Simulation summary

Compound; Space group; Functional; Result; experiment
lithium boron nitride; C2/m; r2SCAN meta-GGA; "mass per unit volume 1.79 g/cm3; signed distance to the hull of all other phases (positive above) 19 meV/atom; energy of cohesion 4.36 eV/atom"; Li3BN2 (α, tetragonal, P42212): density = 1.747 g/cm³ (calculated from X-ray cell)
Ga₂Zr₃Mg; Pmma; r2SCAN meta-GGA; "mass per unit volume 6.21 g/cm3; energy of cohesion 4.55 eV/atom; density of states at the Fermi level 0.49 per eV per atom"; -